Crystal  System  Theory  Remark  Result
amorphous SiO2 carrying 2.1 O-bound trimethylsilyl groups and 2.1 OH on each square nanometer  etch step (*O)3Si(OSi(CH3)3) + HF(g) + H2O(g) → (*O)3SiF + H2O(g) + Si(CH3)3(OH)(g) (HF replacing OSi(CH3)3, with H2O as the proton's relay), Si site with initial Si-O bond lengths of 1.59, 1.61, 1.65 and 1.65 Å, cleavage of the 1.59 Å bond, 1.45 nm² surface cell  r2SCAN+rVV10  one patch of a glass that a learned potential made; one site of one small amorphous model; the product has a lower form  E_HOMO of the reacted slab (E_vac = 0, any gas product removed) -7.18 eV; lowest unoccupied energy level of the slab relative to vacuum after the reaction step and removal of any gaseous product -1.56 eV; change in outward dipole moment per cell after the reaction step and removal of any gaseous product, relative to the surface before the step -0.13 e Å
fluorinated monoclinic ZrO2(001), with 7.5 bridging F per nm²  etch step HF(g) → F (on 1 Zr) + H (on 1 O) (HF splitting its H-F bond, starting over Zr and O), simulation cell of 1.07 nm²  r2SCAN+rVV10  -  highest occupied level of the slab relative to the vacuum level before reaction -8.13 eV; slab conduction band minimum (CBM) including surface states, relative to vacuum, before reaction -3.71 eV; dipole change Δμ per cell along the outward surface normal (adsorbed-product state minus starting surface) -0.03 e Å
hydrogen-terminated silicon (110) with one Si-H bond per top-layer atom  etch step (*Si)(*SiH)2SiI + HI(g) → (*Si)(*SiH)SiI2 + *SiH2 (HI breaking the Si-Si chain bond), simulation cell of 1.25 nm²  r2SCAN+rVV10  its k-points omit Γ, so the gap may be too wide  highest occupied level of the slab relative to the vacuum level before reaction -5.46 eV; slab conduction band minimum (CBM) including surface states, relative to vacuum, before reaction -3.39 eV
hydroxylated monoclinic HfO2(-111), with 2.3 terminal OH, 2.3 bridging OH and 2.3 H2O per nm²  reaction O-H* + HfCl4 → O-HfCl3* + HCl (first ligand exchange), in-plane supercell area of 1.31 nm²  r2SCAN+rVV10  -  highest occupied level of the slab relative to the vacuum level before the reaction -6.56 eV; lowest unoccupied orbital energy of the unreacted slab on the vacuum scale -1.74 eV
hydrogen-terminated germanium (111) with one Ge-H bond per top-layer atom  etch step (*Ge)SiCl3 + H2O(g) → *GeH + SiCl3(OH)(g) (H2O breaking the last Si-Ge back bond), simulation cell of 1.25 nm²  r2SCAN+rVV10  its k-points omit Γ, so the gap may be too wide  highest occupied level of the slab relative to the vacuum level before reaction -4.97 eV; slab conduction band minimum (CBM) including surface states, relative to vacuum, before reaction -3.48 eV; E_HOMO of the reacted slab (E_vac = 0, any gas product removed) -4.69 eV
NH2/NH-terminated a-Si3N4 (4.3 NH2 nm⁻², 4.3 NH nm⁻²)  etch step (*N)2(*NH)Si(NH2) + HF(g) + HF(g) → (*N)2(*NH)SiF + HF(g) + NH3(g) (HF replacing NH2, with a second HF as the proton's relay), Si site with initial Si-N bond lengths of 1.71, 1.71, 1.81 and 1.85 Å, cleavage of the 1.71 Å bond, 1.16 nm² surface cell  r2SCAN+rVV10  one patch of a glass that a learned potential made; one site of one small amorphous model; the surface is metastable, as it has a lower form  highest occupied level of the slab relative to the vacuum level before reaction -4.52 eV; slab conduction band minimum (CBM) including surface states, relative to vacuum, before reaction -0.78 eV